Computed values

With rev-vdW-DF2, we obtain for K2TlIn3Br6 (space group C2) (remark: doubtful: it includes the strain energy of another functional's geometry) an energy of mixing ΔE_mix (reference states: KTl2Br3 and KIn2Br3, both in space group Immm) of 0.039 meV/atom.
With rev-vdW-DF2, we obtain for KTlInBr3 (space group Imm2) (remark: doubtful: it includes the strain energy of another functional's geometry) an energy of mixing ΔE_mix (reference states: KTl2Br3 and KIn2Br3, both in space group Immm) of 0.041 meV/atom.